Computed values

Crystal  Symmetry  System  Functional  Result
Nb2S5  Pmmn  -  r2SCAN+D3(BJ)  cell volume per atom 27.7 Å^3/atom
Sc4Al3Ru  Im-3m  -  PET-OMat-S (machine-learned potential)  cell volume per atom 18.5 Å^3/atom
ZnSnS2  R3m  two-dimensional structure, 4 layers thick  rev-vdW-DF2  mean distance to the closest neighbouring atom 2.441 Å; distance between the outermost atomic planes 28.05 Å; mean interlayer d-spacing 7.762 Å
Li6CdCl8  Fm-3m  -  PBE  me* 0.49 mₑ